PBE0-D3(BJ)/SMD//B3LYP-D4 with 12 explicit outer waters gives the aqueous half-reaction [As(C2O4)(OH)4]⁻ + 2 e⁻ ⇌ [AsO2(C2O4)]³⁻ + 2 H2O (ligand, in any protonation state: oxalate) (remark: the method's mean absolute error on like measurements is 0.19 V) a standard electrode potential relative to the standard hydrogen electrode (SHE) of -0.07 V.
ωB97M-V/C-PCM//B3LYP-D4 with no outer waters and a literature proton hydration energy gives the cathodic half-reaction [Cu(C2H4NO2)(H2O)3]⁺ + e⁻ → [Cu(C2H4NO2)(H2O)] + 2 H2O in aqueous medium (ligand, in any protonation state: acetohydroxamate) (remark: the same calculation in ωB97M-V/SMD missed its lab check) a standard electrode potential relative to the standard hydrogen electrode (SHE) of 0.23 V.
PBE0-D3(BJ)/SMD//B3LYP-D4 with 12 explicit outer waters predicts that the aqueous half-reaction [TiCl3(OH)(H2O)2] + H⁺ + e⁻ ⇌ [TiCl3(H2O)3] (remark: the method's mean absolute error on like measurements is 0.19 V) has a standard electrode potential relative to the standard hydrogen electrode (SHE) of 0.20 V.
r2SCAN-D4/SMD//B3LYP-D4 with no outer waters and a literature proton hydration energy predicts that the cathodic half-reaction [Cu(C5H8NO2)(H2O)4]⁺ + e⁻ → [Cu(C5H8NO2)(H2O)] + 3 H2O in aqueous medium (ligand, in any protonation state: L-prolinate) (remark: the same calculation in ωB97M-V/SMD missed its lab check; the method's mean absolute error on like measurements is 0.26 V) has a standard electrode potential relative to the standard hydrogen electrode (SHE) of -0.16 V.
r2SCAN-D4/SMD//B3LYP-D4 with 12 explicit outer waters predicts that the aqueous half-reaction [Cu(HO2)(H2O2)(O2)(H2O)] + H2O + e⁻ ⇌ [Cu(HO2)3(H2O)2]⁻ (ligand, in any protonation state: peroxide) (remark: the method's mean absolute error on like measurements is 0.30 V; a ligand is largely a radical, so the oxidation state is only formal; a species may have a lower form; a species often fell apart among outer waters) has a standard electrode potential relative to the standard hydrogen electrode (SHE) of 0.65 V.
ωB97M-V/C-PCM//B3LYP-D4 with no outer waters gives the aqueous reduction reaction [AsO3(C6H5O2)]²⁻ + 2 H⁺ + 2 e⁻ ⟶ [AsO(C6H4O2)(OH)]²⁻ + H2O (ligand, in any protonation state: catecholate) (remark: the same calculation in ωB97M-V/SMD missed its lab check) a standard electrode potential relative to the standard hydrogen electrode (SHE) of 0.25 V.
ωB97M-V/SMD//B3LYP-D4 with no outer waters and a literature proton hydration energy gives the aqueous half-reaction [WO2Cl2(OH)2]²⁻ + e⁻ ⇌ [WO3Cl2]³⁻ + H2O (remark: this method missed its lab check; the method's mean absolute error on like measurements is 0.49 V) a standard electrode potential relative to the standard hydrogen electrode (SHE) of -2.25 V.
ωB97M-V/C-PCM//B3LYP-D4 with no outer waters and a literature proton hydration energy gives [WOF3(H2O)2](aq) + e⁻ ⇌ [WF3(OH)2(H2O)]⁻(aq) (remark: the same calculation in ωB97M-V/SMD missed its lab check; a species may have a lower form) a standard electrode potential relative to the standard hydrogen electrode (SHE) of -0.86 V.
PBE0-D3(BJ)/SMD//B3LYP-D4 with 12 explicit outer waters gives the half-cell reaction [WO2F3(OH)]²⁻(aq) + e⁻ ⇌ [WO2F3(OH)]³⁻(aq) (remark: the method's mean absolute error on like measurements is 0.19 V) a standard electrode potential relative to the standard hydrogen electrode (SHE) of -1.35 V.
ωB97M-V/C-PCM//B3LYP-D4 with no outer waters and a literature proton hydration energy predicts that the aqueous half-reaction [Cu(C6H8N3O2)(H2O)4]⁺ + e⁻ ⇌ [Cu(C6H8N3O2)(H2O)] + 3 H2O (ligand, in any protonation state: L-histidinate) (remark: the same calculation in ωB97M-V/SMD missed its lab check) has a standard electrode potential relative to the standard hydrogen electrode (SHE) of 0.35 V.
PBE0-D3(BJ)/SMD//B3LYP-D4 with 12 explicit outer waters predicts that the aqueous half-reaction [GeF(OH)3(H2O)] + 2 H⁺ + 2 e⁻ ⇌ [GeF(OH)(H2O)] + 2 H2O (remark: the method's mean absolute error on like measurements is 0.19 V) has a standard electrode potential relative to the standard hydrogen electrode (SHE) of -0.17 V.
ωB97M-V/SMD//B3LYP-D4 with no outer waters and a literature proton hydration energy predicts that [WOCl(OH)2(H2O)2](aq) + e⁻ ⇌ [WCl(OH)4(H2O)]⁻(aq) (remark: this method missed its lab check; the method's mean absolute error on like measurements is 0.49 V) has a standard electrode potential relative to the standard hydrogen electrode (SHE) of -0.89 V.